Q: What does DFT (LDA) give for BaTiO3 perovskite (film with 0% equibiaxial strain in the (001) plane, R3m symmetry, axes apc ≤ bpc, monodomain, cell fully clamped, 0 K) (remark: the same calculation in r2SCAN+rVV10 missed its lab check; seems to include a switch that may be irreversible; the cell is polar, so this may be a frozen ferroelectric's response; r2SCAN+rVV10 missed a lab check of how strain shifts anatase's soft mode)?
A: The induced polarization along the film normal at E = 1 MV/cm (softer bias polarity) is 40.14 μC/cm² and the out-of-plane energy storage density at 1 MV/cm (softer polarity) is 2.61 J/cm³.

Q: What does DFT (PBEsol) give for NaCl-type MgO with 1 Be substituted for Mg per 16 formula units ((001) film at +2% biaxial strain, space group Cm, pseudocubic axes a ≤ b, single domain at 0 K and fixed strain) (remark: not checked against measurements; r2SCAN+rVV10 missed a lab check of how strain shifts anatase's soft mode; r2SCAN+rVV10 misses the rise in permittivity seen in real (Be,Mg)O films)?
A: The induced polarization along the film normal at E = 1 MV/cm (softer bias polarity) is 0.72 μC/cm² and the out-of-plane energy storage density at 1 MV/cm (softer polarity) is 0.36 J/cm³.

Task: estimate the DFT (LDA) result for perovskite SrTiO3:Ba (4 Ba_Sr per 8 f.u.) (one quasi-random cell, (111) film at +2% biaxial strain, space group Cc, pseudocubic axes a ≤ b ≤ c, single domain at 0 K and fixed strain) (remark: the same calculation in r2SCAN+rVV10 missed its lab check; for one orientation of the dopants; the cell is polar, so this may be a frozen ferroelectric's response; r2SCAN+rVV10 missed a lab check of how strain shifts anatase's soft mode; omits the quantum motion that keeps real SrTiO3 non-polar).
Answer: induced polarization along the film normal at E = 1 MV/cm (softer bias polarity) 8.06 μC/cm² and out-of-plane energy storage density at 1 MV/cm (softer polarity) 4.32 J/cm³

Q: What does DFT (PBEsol) give for SrTiO3 perovskite (P1 film in (110) orientation, epitaxial strain η = -0.5%, pseudocubic axes chosen so that a ≤ b, one domain, lattice vectors held fixed, T = 0 K) (remark: the same calculation in r2SCAN+rVV10 missed its lab check; functionals disagree on whether it's polar; seems to include a switch that may be irreversible; the cell is polar, so this may be a frozen ferroelectric's response; its symmetry isn't settled; r2SCAN+rVV10 missed a lab check of how strain shifts anatase's soft mode; omits the quantum motion that keeps real SrTiO3 non-polar)?
A: The induced polarization along the film normal at E = 1 MV/cm (softer bias polarity) is 29.99 μC/cm² and the out-of-plane energy storage density at 1 MV/cm (softer polarity) is 8.32 J/cm³.

Q: What does DFT (LDA) give for Ga-doped rutile TiO2 with 2 Ga replacing Ti and 1 O vacancy per 8 formula units (most stable configuration found, (101)-oriented film coherently strained on SnO2, P1 symmetry, axes of the ideal rutile cell, monodomain, 0 K, fixed strain) (remark: the same calculation in r2SCAN+rVV10 missed its lab check; for one orientation of the dopants; the cell is polar, so this may be a frozen ferroelectric's response; r2SCAN+rVV10 missed a lab check of how strain shifts anatase's soft mode; undoped rutile TiO2 comes out much too soft)?
A: The induced polarization along the film normal at E = 1 MV/cm (softer bias polarity) is 5.88 μC/cm² and the out-of-plane energy storage density at 1 MV/cm (softer polarity) is 3.13 J/cm³.

Task: estimate the r2SCAN+rVV10 with PBEsol's Born charges and ε∞ result for perovskite SrTiO3:Hf (1 Hf_Ti per 4 f.u.) (P4 film in (001) orientation, epitaxial strain η = -3%, pseudocubic axes chosen so that a ≤ b, one domain, lattice vectors held fixed, T = 0 K) (remark: this method missed its lab check; for one orientation of the dopants; the cell is polar, so this may be a frozen ferroelectric's response; r2SCAN+rVV10 missed a lab check of how strain shifts anatase's soft mode; omits the quantum motion that keeps real SrTiO3 non-polar).
Answer: induced polarization along the film normal at E = 1 MV/cm (softer bias polarity) 3.53 μC/cm² and out-of-plane energy storage density at 1 MV/cm (softer polarity) 1.80 J/cm³

Q: What does DFT (LDA) give for anatase TiO2 with 1 Si for Ti in 8 formula units ((101) film at +2% biaxial strain, space group Cm, the ideal anatase cell's axes, single domain at 0 K and fixed strain) (remark: the same calculation in r2SCAN+rVV10 missed its lab check; r2SCAN+rVV10 missed a lab check of how strain shifts anatase's soft mode)?
A: The induced polarization along the film normal at E = 1 MV/cm (softer bias polarity) is 2.77 μC/cm² and the out-of-plane energy storage density at 1 MV/cm (softer polarity) is 1.38 J/cm³.

Q: What does DFT (PBEsol) give for perovskite SrTiO3 with 1 Zr for Ti in 4 formula units ((001) film at -2% biaxial strain, space group P4, pseudocubic axes a ≤ b, single domain at 0 K and fixed strain) (remark: the same calculation in r2SCAN+rVV10 missed its lab check; for one orientation of the dopants; the cell is polar, so this may be a frozen ferroelectric's response; r2SCAN+rVV10 missed a lab check of how strain shifts anatase's soft mode; omits the quantum motion that keeps real SrTiO3 non-polar)?
A: The induced polarization along the film normal at E = 1 MV/cm (softer bias polarity) is 3.78 μC/cm² and the out-of-plane energy storage density at 1 MV/cm (softer polarity) is 1.91 J/cm³.